{"formula": "PuOs2Si2", "sg": "I4/mmm", "xc": "PBEsol", "average volume per atom [A^3/atom]": 16.4}
{"formula": "ordered Ba1.5Sr0.5MgS2Br2", "sg": "Amm2, No. 38", "xc": "PBEsol", "average volume per atom [A^3/atom]": 27.8}
{"formula": "CuSiAsS", "sg": "R3m, No. 160", "xc": "PET-OMAD-S (machine-learned potential)", "average volume per atom [A^3/atom]": 18.7}
{"formula": "V2Ni3", "sg": "Cmcm, No. 63", "xc": "PBEsol", "average volume per atom [A^3/atom]": 11.3}
{"formula": "ordered CuHg2AlTe1.5Se2.5", "sg": "Pm, No. 6", "xc": "PET-OMat-S (machine-learned potential)", "average volume per atom [A^3/atom]": 28.3}
{"formula": "ordered Ba0.5Sr0.5Te", "sg": "R3m, No. 160", "xc": "PBEsol", "average volume per atom [A^3/atom]": 38.9}
{"formula": "ordered Zr0.5Ti0.5SiTe", "sg": "P4mm, No. 99", "xc": "r²SCAN", "remark": "doubtful: it relaxed to a cell whose proportions differ from the given one's by over 8%", "average volume per atom [A^3/atom]": 22.1}
{"formula": "ScBiTe3", "sg": "R3m, No. 160", "xc": "r²SCAN+D3(BJ)", "average volume per atom [A^3/atom]": 32.1}